Calculated properties

B2 RuSi | DFT (PBEsol) | volume: 12.4 Å³/atom